{"compound": "tetragonal ZnRu2Sc3", "space_group": "P4/mmm, No. 123", "method": "optPBE-vdW", "DOS near EF (about ±0.2 eV) [states/eV per atom]": 0.654}
{"compound": "monoclinic Mo5Sc", "space_group": "C2/m, No. 12", "system": "under biaxial strain of +0.75% in the (001) plane", "method": "r2SCAN meta-GGA", "DOS near EF (about ±0.2 eV) [states/eV per atom]": 0.656, "strain energy per atom [meV atom⁻¹]": 2.212, "mean in-plane normal stress in the tension-positive convention [GPa]": 2.874}
{"compound": "TaWSe2Te2", "space_group": "P3m1", "method": "MS-PBEl", "DOS near EF (about ±0.2 eV) [states/eV per atom]": 0.509}
{"compound": "orthorhombic ScZrLa2Ge2", "space_group": "Immm, No. 71", "system": "under 8 GPa", "method": "r2SCAN+D3(BJ)-ATM", "DOS near EF (about ±0.2 eV) [states/eV per atom]": 1.078}
{"compound": "tetragonal Pt", "space_group": "I4/mmm, No. 139", "method": "DFT-LDA", "DOS near EF (about ±0.2 eV) [states/eV per atom]": 1.066, "average vF [10⁵ m/s]": 6.838}
{"compound": "cubic HgTa3", "space_group": "Pm-3n, No. 223", "method": "SCAN", "DOS near EF (about ±0.2 eV) [states/eV per atom]": 1.494}
{"compound": "Ti3Ru4Al", "space_group": "Pmmm", "method": "LAK", "DOS near EF (about ±0.2 eV) [states/eV per atom]": 0.353}
{"compound": "cubic GaCuLaMg", "space_group": "F-43m, No. 216", "method": "rVV10", "DOS near EF (about ±0.2 eV) [states/eV per atom]": 0.488, "average vF [10⁵ m/s]": 5.845}